crystal & space group & functional & interband contribution to ε$_{2}$ at 0.5 eV & interband contribution to ε$_{2}$ at 0.75 eV & interband contribution to ε$_{2}$ at 1 eV & interband contribution to ε$_{2}$ at 1.25 eV & interband contribution to ε$_{2}$ at 1.5 eV & interband contribution to ε$_{2}$ at 2 eV \\
\hline
Zr2NiP & P21/m & r2SCAN meta-GGA & 66 & 45 & 28 & 20 & 18 & 15 \\
Ta3VFe2 & P4/mmm & r2SCAN meta-GGA & 71 & 64 & 49 & 35 & 33 & 32 \\